Within r²SCAN, the (130) face of Er4AlS2 (Cmcm) is found to have a surface energy per unit area of 0.95 J m⁻².

Within r²SCAN, the (100) face of FePdSb6 (C2/m) (non-spin-polarized) is found to have a surface energy per unit area of 0.82 J m⁻².